Calculated properties

DFT-PBE gives Ga2NAs (#160) a mean atomic volume of 17 Å^3/atom. DFT (r2SCAN) predicts that FeCoB2 (#31) (-1.5% biaxial strain in the (010) plane) has a magnetization M of 0.3 μB/atom.